Computed values

r²SCAN run on tetragonal Al4Au3IrLa2 (P-4m2, no. 115), neutral Ir(Al) (site 1 of 3), periodic cell with 30 atoms finished: mean density of states in a window of roughly ±0.4 eV centred on EF = 0.584 states/eV per atom
GGA-PBEsol run on Ti3Ge (I4/mmm), Bi substituting for Ge, 1 in 9 finished: mean density of states in a window of roughly ±0.4 eV centred on EF = 1.174 states/eV per atom
HSE run on tetragonal Ga8Mg2Pd (P4/mmm, no. 123), neutral V(Ga) (site 1 of 3), periodic cell with 33 atoms (remark: doubtful: a reported test of magnetic order or of stability may not show what is said of it) finished: mean density of states in a window of roughly ±0.4 eV centred on EF = 0.260 states/eV per atom
BEEF-vdW run on monoclinic La16Mg9Y2 (Cm, no. 8), dopants on mutually distant sites finished: mean density of states in a window of roughly ±0.4 eV centred on EF = 1.326 states/eV per atom
HSE run on tetragonal AlCuPdZn (P4mm, no. 99), Ga(Zn), substitution level 1/8 finished: mean density of states in a window of roughly ±0.4 eV centred on EF = 0.231 states/eV per atom
HSE run on Nb4MoCN4 (P3m1), Ta substituting for Nb (site 2 of 4), 1 in 16 finished: mean density of states in a window of roughly ±0.4 eV centred on EF = 0.111 states/eV per atom
GGA-PBEsol run on monoclinic MgNi3 (C2/m, no. 12), Cd(Mg) (20-fold site), substitution level 1/9 finished: mean density of states in a window of roughly ±0.4 eV centred on EF = 1.161 states/eV per atom, total spin moment per cell = 0.001 μB, maximum atom-resolved spin moment = 0.000 μB
GGA-PBEsol run on cubic Au2GaMn (Fm-3m, no. 225), neutral Mn(Au), periodic cell with 32 atoms finished: mean density of states in a window of roughly ±0.4 eV centred on EF = 0.475 states/eV per atom, spin polarization near EF = -24.40 %, total spin moment per cell = 33.93 μB, maximum atom-resolved spin moment = 3.866 μB
r²SCAN+D3(BJ)-ATM run on hexagonal Al2Cu4HfSr (P-6m2, no. 187), neutral Sr(i), periodic cell with 32 atoms finished: mean density of states in a window of roughly ±0.4 eV centred on EF = 0.392 states/eV per atom
HISS run on triclinic S8Se2Ta2W3 (P1, no. 1), Sb(Ta) (site 2 of 2), substitution level 1/4 (remark: doubtful: the average over energy may be far from the value at the Fermi level itself, and can even change the other way) finished: mean density of states in a window of roughly ±0.4 eV centred on EF = 0.172 states/eV per atom
r²SCAN+rVV10 run on tetragonal dicobalt boride (I4/mcm, no. 140), N(B), substitution level 1/8 finished: mean density of states in a window of roughly ±0.4 eV centred on EF = 0.678 states/eV per atom, spin polarization near EF = -56.36 %, total spin moment per cell = 21.24 μB, maximum atom-resolved spin moment = 1.548 μB
r²SCAN run on Ca2CoPt3Si4 (P-4m2), neutral Si vacancy (site 2 of 3), 30-atom cell finished: mean density of states in a window of roughly ±0.4 eV centred on EF = 0.456 states/eV per atom, spin polarization near EF = 3.14 %, maximum atom-resolved spin moment = 1.101 μB
r²SCAN+rVV10 run on monoclinic AgMo7 (C2/m, no. 12), neutral V(Mo) (site 2 of 4), periodic cell with 32 atoms finished: mean density of states in a window of roughly ±0.4 eV centred on EF = 0.703 states/eV per atom
r²SCAN run on trigonal C3N3Si2Ti8 (P-3m1, no. 164), Zr(Ti) (next to 6 N), doped with 12.5% zirconium finished: mean density of states in a window of roughly ±0.4 eV centred on EF = 0.305 states/eV per atom
TASK run on orthorhombic perovskite NaO3Os, (100) surface, 10.7-Å-thick slab finished: mean density of states in a window of roughly ±0.4 eV centred on EF = 0.340 states/eV per atom
r²SCAN+D3(BJ) run on trigonal Nb2Pt3S6Se4 (P3m1, no. 156) finished: mean density of states in a window of roughly ±0.4 eV centred on EF = 0.284 states/eV per atom
HSE03 run on monoclinic ordered Sn0.3Ge0.6Si0.1 (Cm, no. 8), Sb(Sn) (site 1 of 3), substitution level 1/9 finished: mean density of states in a window of roughly ±0.4 eV centred on EF = 0.183 states/eV per atom
HSE run on orthorhombic Co5RuTa2 (Cmmm, no. 65) finished: mean density of states in a window of roughly ±0.4 eV centred on EF = 0.329 states/eV per atom
r²SCAN-L run on monoclinic PSSc4Se2 (P2/m, no. 10) finished: mean density of states in a window of roughly ±0.4 eV centred on EF = 0.485 states/eV per atom
HSE run on trigonal Hf3N6TaZr2 (P3m1, no. 156), P(N) (site 1 of 6), doped with 4.17% phosphorus finished: mean density of states in a window of roughly ±0.4 eV centred on EF = 0.228 states/eV per atom
GGA-PBEsol run on monoclinic Co3Ni8 (C2/m, no. 12), Zn(Co) (next to 4 Co and 8 Ni), doped with 11.1% zinc finished: mean density of states in a window of roughly ±0.4 eV centred on EF = 1.258 states/eV per atom, spin polarization near EF = -66.74 %, total spin moment per cell = 28.01 μB, maximum atom-resolved spin moment = 1.734 μB
r²SCAN+SOC run on Hf8C4N3 (C2/m), Nb substituting for Hf (next to 4 C and 1 N), 1 in 16 finished: mean density of states in a window of roughly ±0.4 eV centred on EF = 0.225 states/eV per atom
r²SCAN run on trigonal Ca3Ni2Sb4Zn2 (P-3m1, no. 164), Cu(Zn), substitution level 1/6 finished: mean density of states in a window of roughly ±0.4 eV centred on EF = 0.543 states/eV per atom
r²SCAN+D3(BJ)+SOC run on monoclinic CGe2Si (Pm, no. 6) finished: mean density of states in a window of roughly ±0.4 eV centred on EF = 0.066 states/eV per atom
r²SCAN run on monoclinic Bi3Sr2 (C2/m, no. 12), Sn(Bi) (9-fold site), substitution level 1/15 finished: mean density of states in a window of roughly ±0.4 eV centred on EF = 0.383 states/eV per atom
HSE run on Ni3Sn-type InNi3, Y(In), substitution level 1/6 finished: mean density of states in a window of roughly ±0.4 eV centred on EF = 0.367 states/eV per atom, total spin moment per cell = 10.08 μB, maximum atom-resolved spin moment = 0.720 μB
r²SCAN run on Hf4IrPd (P4/mcc), Au substituting for Pd, 1 in 4 finished: mean density of states in a window of roughly ±0.4 eV centred on EF = 1.013 states/eV per atom
TM run on LaCoSi3 (I4mm), Sr substituting for La, 1 in 5 finished: mean density of states in a window of roughly ±0.4 eV centred on EF = 0.357 states/eV per atom
r²SCAN+D3(BJ) run on Hf2TaSe3Te3 (Cm), neutral Ta-on-Hf antisite (next to 2 Se and 4 Te), 27-atom cell finished: mean density of states in a window of roughly ±0.4 eV centred on EF = 0.372 states/eV per atom
TM run on cubic CrNb3 (Fm-3m, no. 225) finished: mean density of states in a window of roughly ±0.4 eV centred on EF = 1.293 states/eV per atom
MS-B86bl run on tetragonal Ni3PtSi4Zr2 (P-4m2, no. 115), neutral Zr(Si) (site 2 of 3), periodic cell with 40 atoms finished: mean density of states in a window of roughly ±0.4 eV centred on EF = 0.486 states/eV per atom
GGA-PBEsol run on tetragonal Co3Ti5 (P4/mmm, no. 123), Pd(Co) (13-fold site), substitution level 1/12 finished: mean density of states in a window of roughly ±0.4 eV centred on EF = 0.990 states/eV per atom, spin polarization near EF = 0.33 %, total spin moment per cell = 2.284 μB, maximum atom-resolved spin moment = 0.467 μB